PBEsol run on CsRhS2 in #166 finished: elastic constant C13 = 42.85 GPa, elastic constant C33 = 99.14 GPa, elastic constant C44 = 38.70 GPa, Poisson's ratio (Hill average) = 0.268, longitudinal speed of sound in a polycrystal = 4.660 km/s, transverse speed of sound in a polycrystal = 2.625 km/s
HSE12s run on kesterite copper zinc germanium sulfide in #82 finished: elastic constant C13 = 60.94 GPa, elastic constant C33 = 105.7 GPa, elastic constant C44 = 48.25 GPa, Poisson's ratio (Hill average) = 0.297, longitudinal speed of sound in a polycrystal = 5.300 km/s, transverse speed of sound in a polycrystal = 2.849 km/s
r2SCAN run on UAsSe in P4/nmm finished: elastic constant C13 = 48.11 GPa, elastic constant C33 = 129.2 GPa, elastic constant C44 = 50.42 GPa, largest spin moment on one atom = 2.539 μB, Poisson's ratio (Hill average) = 0.251, longitudinal speed of sound in a polycrystal = 3.980 km/s; vs measured: ordered moment = 1.5 μB (ZrSiS type, for U)
LDA run on WMn2Ge in #123 finished: elastic constant C13 = 197.9 GPa, elastic constant C33 = 477.4 GPa, elastic constant C44 = 87.37 GPa, Poisson's ratio (Hill average) = 0.332, longitudinal speed of sound in a polycrystal = 5.854 km/s, transverse speed of sound in a polycrystal = 2.936 km/s
r2SCAN+D3(BJ) run on niobium disulfide in #166 finished: elastic constant C13 = 11.87 GPa, elastic constant C33 = 53.21 GPa, elastic constant C44 = 6.17 GPa, Poisson's ratio (Hill average) = 0.288
PBEsol run on AgPbSeF in #129 finished: elastic constant C13 = 54.15 GPa, elastic constant C33 = 73.11 GPa, elastic constant C44 = 29.08 GPa, Poisson's ratio (Hill average) = 0.336, longitudinal speed of sound in a polycrystal = 3.365 km/s, transverse speed of sound in a polycrystal = 1.673 km/s
HSE06 run on MgTiGa2 in #123 finished: elastic constant C13 = 55.48 GPa, elastic constant C33 = 186.1 GPa, elastic constant C44 = 66.43 GPa, Poisson's ratio (Hill average) = 0.204, longitudinal speed of sound in a polycrystal = 5.853 km/s, transverse speed of sound in a polycrystal = 3.567 km/s
r2SCAN run on Mg3Hg3Se2Te4 in #156 finished: elastic constant C13 = 27.67 GPa, elastic constant C33 = 67.56 GPa, elastic constant C44 = 12.23 GPa, Poisson's ratio (Hill average) = 0.345, longitudinal speed of sound in a polycrystal = 3.235 km/s, transverse speed of sound in a polycrystal = 1.572 km/s
r2SCAN run on Cd3ZnS2Te2 in #156 finished: elastic constant C13 = 34.46 GPa, elastic constant C33 = 92.28 GPa, elastic constant C44 = 13.31 GPa, Poisson's ratio (Hill average) = 0.349, longitudinal speed of sound in a polycrystal = 3.748 km/s, transverse speed of sound in a polycrystal = 1.805 km/s
r2SCAN run on Nb2VMo in P4/mmm finished: elastic constant C13 = 147.8 GPa, elastic constant C33 = 303.7 GPa, elastic constant C44 = 10.07 GPa, Poisson's ratio (Hill average) = 0.429, longitudinal speed of sound in a polycrystal = 5.301 km/s, transverse speed of sound in a polycrystal = 1.872 km/s
LDA run on Fe3Al2Ge in P-3m1 finished: elastic constant C13 = 113.6 GPa, elastic constant C33 = 418.4 GPa, elastic constant C44 = 110.7 GPa, largest spin moment on one atom = 0.302 μB, Poisson's ratio (Hill average) = 0.259, longitudinal speed of sound in a polycrystal = 7.215 km/s
rVV10 run on Rh5Co in #164 finished: elastic constant C13 = 118.3 GPa, elastic constant C33 = 446.3 GPa, elastic constant C44 = 114.0 GPa, largest spin moment on one atom = 1.797 μB, orbital moment of the most magnetic element = 0.110 μB, Poisson's ratio (Hill average) = 0.259
PBEsol run on WSi in P4/nmm finished: elastic constant C13 = 176.4 GPa, elastic constant C33 = 442.2 GPa, elastic constant C44 = 218.4 GPa, Poisson's ratio (Hill average) = 0.226, longitudinal speed of sound in a polycrystal = 6.194 km/s, transverse speed of sound in a polycrystal = 3.686 km/s
PBEsol run on LiLa2AuO2Te2 in #115 finished: elastic constant C13 = 47.88 GPa, elastic constant C33 = 77.30 GPa, elastic constant C44 = 29.58 GPa, Poisson's ratio (Hill average) = 0.294, longitudinal speed of sound in a polycrystal = 3.806 km/s, transverse speed of sound in a polycrystal = 2.057 km/s
r2SCAN run on CdHfN2 in #156 finished: elastic constant C13 = 96.44 GPa, elastic constant C33 = 355.3 GPa, elastic constant C44 = 26.84 GPa, Poisson's ratio (Hill average) = 0.342, longitudinal speed of sound in a polycrystal = 5.240 km/s, transverse speed of sound in a polycrystal = 2.569 km/s
PBEsol run on K2MgBr2Cl2 in #139 finished: elastic constant C13 = 11.48 GPa, elastic constant C33 = 37.95 GPa, elastic constant C44 = 6.35 GPa, Poisson's ratio (Hill average) = 0.292, longitudinal speed of sound in a polycrystal = 3.608 km/s, transverse speed of sound in a polycrystal = 1.956 km/s